Calculated properties

Within DFT (PBEsol), ordered Hf0.25Zr0.75O2 [Pmm2] (biaxially strained by -3% in the (001) plane, cell otherwise fixed) is found to have a hole effective mass (harmonic mean over directions) of 1.032 m₀, an energy difference ΔE with respect to the unstrained lattice of 41.52 meV per atom and a mean in-plane stress σ∥ (positive = tensile) of -20.92 GPa.
Within DFT (PBE), NbTaAg2O6 [R-3] is found to have a hole effective mass (harmonic mean over directions) of 1.919 m₀.
Within DFT (PBE), Ga2B3P5 [Imm2] (uniaxial strain ε = -1.2% along [001]) (remark: doubtful) is found to have a hole effective mass (harmonic mean over directions) of 0.278 m₀.
ZnCd2MgO4 [Pm] ((100) biaxial strain, ε = +0.8%) was studied in PBE+D4, where its hole effective mass (harmonic mean over directions) equals 0.386 m₀.